Computed values

formula	space group	case	method	remark	Eb of interstitial Ar to the vacancy (no ZPE, Eb > 0 for attraction) [eV]	Ar–vacancy binding energy (relative to interstitial Ar, positive for attraction, with r2SCAN ZPE correction) [eV]
TiN	No. 225	V_Ti–Ar complex, argon with 6 N and 12 Ti in its coordination shell	r2SCAN+rVV10 on rescaled r2SCAN geometries	not checked against measurements; the small cell strains the interstitial, raising its energy	6.79	6.78
NiAl	No. 221	V_Ni–Ar complex, argon with 8 Al and 6 Ni in its coordination shell	RPBE on rescaled r2SCAN geometries	not checked against measurements; the small cell strains the interstitial, raising its energy	4.15	4.16
Al3Sc	Pm-3m	Ar trapped at a vacancy of Al, Ar next to 4 Sc and 8 Al	r2SCAN+rVV10 on rescaled r2SCAN geometries	not checked against measurements; the small cell strains the interstitial, raising its energy	3.80	3.80